Calculated properties

compound, space group, case, theory, remark, result
tetragonal tungsten bronze K₂LaNb₅O₁₅, "P4/mbm, no. 127", ε_biax = -1.2% in the (001) plane, AM05, -, computed direct band gap 2.215 eV
montroydite (HgO), Pnma, +0.75% uniaxial strain along [100], PBEsol+D3(BJ), doubtful: it relaxed to a cell whose proportions differ from the given one's by over 8%, softest optical mode frequency at q = 0 (negative if unstable) 42.23 cm-1